Calculated properties

ordered W0.75Mo0.25O3 (P4/mmm, no. 123); PBEsol (remark: doubtful: the gap is so narrow that the bands may be inverted); directional harmonic mean hole mass ⟨1/mh*⟩⁻¹: 1.719 m₀
SnTiBa2O6 (Amm2, no. 38); PBE (remark: doubtful); directional harmonic mean hole mass ⟨1/mh*⟩⁻¹: 1.191 m₀
Ga3PAs2 (Cm); PBE+D3(BJ); directional harmonic mean hole mass ⟨1/mh*⟩⁻¹: 0.136 m₀
Zr2Ba2N3F3 (P-4m2, no. 115); PBE; directional harmonic mean hole mass ⟨1/mh*⟩⁻¹: 1.115 m₀